Computed values

formula  symmetry  functional  remark  maximum zone-center phonon frequency (no LO-TO splitting) [cm⁻¹]
ordered Cd0.4Hg0.4Zn0.2Te  R3m  DFT (PBEsol)  without LO-TO splitting  179